First-principles data

Al4NiMg(150) surface in Cmcm, no. 63, no spin / r2SCAN / vacuum work function 4.24 eV
Al11Mn4(10-2) surface in P-1, no. 2 / r2SCAN / vacuum work function 4.19 eV